{"compound": "LaPtPdIn", "space_group": "R3m", "method": "r2SCAN", "average DOS within approximately ±0.2 eV of the Fermi level [states/eV per atom]": 0.503, "mean Fermi velocity ⟨vF⟩ [10⁵ m/s]": 5.646, "Drude plasma energy ħω_p averaged over directions [eV]": 5.133, "in-plane Drude plasma frequency [eV]": 5.754, "Drude ħω_p (c-axis component) [eV]": 3.582, "direction-averaged ρλ [10⁻¹⁶ Ω m²]": 13.02}